[r2SCAN] Cu2InAlSe4 (I-42m), absolute temperature 300 K: lattice thermal conductivity along the a axis within a single 100 nm grain = 2.4 W m⁻¹ K⁻¹, κ_L ∥ b (within one 100 nm grain) = 2.4 W m⁻¹ K⁻¹, phonon thermal conductivity in the c direction inside one 100 nm grain = 1.8 W m⁻¹ K⁻¹
[r2SCAN+rVV10] BaGeP2 (I-42d), absolute temperature 300 K: lattice thermal conductivity along the a axis within a single 100 nm grain = 1.4 W m⁻¹ K⁻¹, κ_L ∥ b (within one 100 nm grain) = 1.4 W m⁻¹ K⁻¹, phonon thermal conductivity in the c direction inside one 100 nm grain = 0.89 W m⁻¹ K⁻¹